Calculated properties

formula & case & functional & remark & result \\
\hline
gas-phase reaction PCl2 → PCl + Cl & - & CCSD(T)//PBE0-D3(BJ) & - & bond dissociation enthalpy at 298 K 311.3 kJ/mol \\
the gas-phase reaction CuCl(NMe3) → CuCl + NMe3 & - & CCSD(T)//PBE0-D3(BJ) & - & bond dissociation enthalpy at 298 K 212.7 kJ/mol \\
gas-phase reaction Zr(NMe2)3(SMe) → Zr(NMe2)3 + SMe & - & ωB97M-V//PBE0-D3(BJ) & not checked against measurements & bond dissociation enthalpy at 298 K 372.7 kJ/mol; Gibbs energy of reaction at 298 K and 1 bar 326 kJ/mol; Gibbs energy of reaction at 500 K and 1 bar 291 kJ/mol; Gibbs energy of reaction at 700 K and 1 bar 256 kJ/mol \\
gas-phase reaction CoH(CO)4 → CoH(CO)3 + CO & - & PBE0-D3(BJ) & this method missed its lab check & bond dissociation enthalpy at 298 K 151.4 kJ/mol; reaction entropy at 298 K and 1 bar 164 J/(mol K) \\
the gas-phase reaction Ge(GeH3)Cl3 → GeCl3 + GeH3 & - & r2SCAN-D4//PBE0-D3(BJ) & - & bond dissociation enthalpy at 298 K 260.7 kJ/mol \\
gas-phase reaction Hf(CF3)(OMe)3 → Hf(OMe)3 + CF3 & - & r2SCAN-D4//PBE0-D3(BJ) & not checked against measurements & bond dissociation enthalpy at 298 K 308.5 kJ/mol \\
gas-phase reaction SBr → S + Br & - & PBE0-D3(BJ) & not checked against measurements & bond dissociation enthalpy at 298 K 255.0 kJ/mol; reaction entropy at 298 K and 1 bar 98 J/(mol K) \\
gas-phase reaction CoCp(C2Me2)(CO) → CoCp(CO) + butyne & C2Me2: 2-butyne, butyne: 2-butyne & r2SCAN-D4//PBE0-D3(BJ) & this method missed its lab check & bond dissociation enthalpy at 298 K 126.9 kJ/mol \\
gas-phase reaction Sb(SMe)3 → Sb(SMe)2 + SMe & - & CCSD(T)//PBE0-D3(BJ) & not checked against measurements & bond dissociation enthalpy at 298 K 236.7 kJ/mol \\
the gas-phase reaction Al(nBu)Cl2 → AlCl2 + nBu & - & ωB97M-V//PBE0-D3(BJ) & not checked against measurements & bond dissociation enthalpy at 298 K 345.9 kJ/mol; Gibbs energy of reaction at 298 K and 1 bar 288 kJ/mol; Gibbs energy of reaction at 500 K and 1 bar 247 kJ/mol; Gibbs energy of reaction at 700 K and 1 bar 206 kJ/mol \\
gas-phase reaction Mo(NtBu)2(OEt)2 → Mo(NtBu)2(OEt) + OEt & - & ωB97M(2)//PBE0-D3(BJ) & not checked against measurements & bond dissociation enthalpy at 298 K 388.2 kJ/mol \\
gas-phase reaction AlMeCl2(NHMe2) → AlMeCl2 + HNMe2 & - & CCSD(T)//PBE0-D3(BJ) & - & bond dissociation enthalpy at 298 K 158.0 kJ/mol \\
gas-phase reaction In(NH2)3 → In(NH2)2 + NH2 & - & ωB97M(2)//PBE0-D3(BJ) & not checked against measurements & bond dissociation enthalpy at 298 K 305.3 kJ/mol \\
gas-phase reaction Zr(OH)(OMe)3 → Zr(OH)(OMe)2 + OMe & - & ωB97M-V//PBE0-D3(BJ) & not checked against measurements & bond dissociation enthalpy at 298 K 465.2 kJ/mol; Gibbs energy of reaction at 298 K and 1 bar 416 kJ/mol; Gibbs energy of reaction at 500 K and 1 bar 377 kJ/mol; Gibbs energy of reaction at 700 K and 1 bar 338 kJ/mol \\
the gas-phase reaction WF5Cl → WF4Cl + F & - & r2SCAN-D4//PBE0-D3(BJ) & - & bond dissociation enthalpy at 298 K 486.6 kJ/mol \\
gas-phase reaction MnCp(CO)3 → MnCp(CO)2 + CO & - & ωB97M(2)//PBE0-D3(BJ) & this method missed its lab check; far from the other functionals; a ground state's spin is unsure & bond dissociation enthalpy at 298 K 310.9 kJ/mol \\
gas-phase reaction Hf(MeCp)(OH)3 → Hf(MeCp)(OH)2 + OH & - & r2SCAN-D4//PBE0-D3(BJ) & not checked against measurements & bond dissociation enthalpy at 298 K 504.5 kJ/mol \\
the gas-phase reaction TiCl4(C2H4) → TiCl4 + C2H4 & - & CCSD(T)//PBE0-D3(BJ) & not checked against measurements; a ligand is only loosely held & bond dissociation enthalpy at 298 K 6.2 kJ/mol \\
gas-phase reaction Zn(vinyl)Cl → ZnCl + vinyl & - & PBE0-D3(BJ) & not checked against measurements & bond dissociation enthalpy at 298 K 327.0 kJ/mol; reaction entropy at 298 K and 1 bar 159 J/(mol K) \\
gas-phase reaction Cr(CO)5(thf) → Cr(CO)5 + THF & thf: tetrahydrofuran & ωB97M-V//PBE0-D3(BJ) & this method missed its lab check & bond dissociation enthalpy at 298 K 96.3 kJ/mol; Gibbs energy of reaction at 298 K and 1 bar 47 kJ/mol; Gibbs energy of reaction at 500 K and 1 bar 11 kJ/mol; Gibbs energy of reaction at 700 K and 1 bar -24 kJ/mol \\
gas-phase reaction SiF3(NCO) → SiF3 + NCO & - & ωB97M-V//PBE0-D3(BJ) & not checked against measurements & bond dissociation enthalpy at 298 K 535.8 kJ/mol; Gibbs energy of reaction at 298 K and 1 bar 489 kJ/mol; Gibbs energy of reaction at 500 K and 1 bar 456 kJ/mol; Gibbs energy of reaction at 700 K and 1 bar 422 kJ/mol \\
gas-phase reaction AlMe3(NH2Me) → AlMe3 + MeNH2 & - & r2SCAN-D4//PBE0-D3(BJ) & this method missed its lab check & bond dissociation enthalpy at 298 K 112.8 kJ/mol \\
gas-phase reaction Y(triaz)3 → Y(triaz)2 + triaz & triaz: 1,3-diisopropyltriazenido & ωB97M(2)//PBE0-D3(BJ) & not checked against measurements; the functionals disagree widely & bond dissociation enthalpy at 298 K 505.6 kJ/mol \\
the gas-phase reaction SbH2(vinyl) → SbH2 + vinyl & - & r2SCAN-D4//PBE0-D3(BJ) & not checked against measurements & bond dissociation enthalpy at 298 K 247.3 kJ/mol \\
the gas-phase reaction SiH3(NMe2) → SiH2(NMe2) + H & - & ωB97M-V//PBE0-D3(BJ) & - & bond dissociation enthalpy at 298 K 374.4 kJ/mol; Gibbs energy of reaction at 298 K and 1 bar 340 kJ/mol; Gibbs energy of reaction at 500 K and 1 bar 316 kJ/mol; Gibbs energy of reaction at 700 K and 1 bar 290 kJ/mol \\
the gas-phase reaction RhCl2 → RhCl + Cl & - & PBE0-D3(BJ) & not checked against measurements; spin-orbit coupling is treated only roughly & bond dissociation enthalpy at 298 K 316.5 kJ/mol; reaction entropy at 298 K and 1 bar 123 J/(mol K) \\
gas-phase reaction WO2Me2 → WO2Me + Me & - & ωB97M-V//PBE0-D3(BJ) & - & bond dissociation enthalpy at 298 K 342.6 kJ/mol; Gibbs energy of reaction at 298 K and 1 bar 294 kJ/mol; Gibbs energy of reaction at 500 K and 1 bar 260 kJ/mol; Gibbs energy of reaction at 700 K and 1 bar 227 kJ/mol \\
gas-phase reaction GaCl2(NEtMe) → GaCl(NEtMe) + Cl & - & PBE0-D3(BJ) & not checked against measurements & bond dissociation enthalpy at 298 K 416.2 kJ/mol; reaction entropy at 298 K and 1 bar 131 J/(mol K) \\
gas-phase reaction Ru(CO)4(PMe3) → Ru(CO)4 + PMe3 & - & CCSD(T)//PBE0-D3(BJ) & - & bond dissociation enthalpy at 298 K 188.1 kJ/mol \\
gas-phase reaction Cu(acac)(thf) → Cu(acac) + THF & acac: acetylacetonato, thf: tetrahydrofuran & ωB97M(2)//PBE0-D3(BJ) & this method missed its lab check & bond dissociation enthalpy at 298 K 90.6 kJ/mol \\
gas-phase reaction AlMe2(CH2SiMe3) → AlMe2 + CH2SiMe3 & - & r2SCAN-D4//PBE0-D3(BJ) & not checked against measurements & bond dissociation enthalpy at 298 K 327.9 kJ/mol \\
gas-phase reaction GaH2F → GaHF + H & - & r2SCAN-D4//PBE0-D3(BJ) & not checked against measurements & bond dissociation enthalpy at 298 K 317.7 kJ/mol \\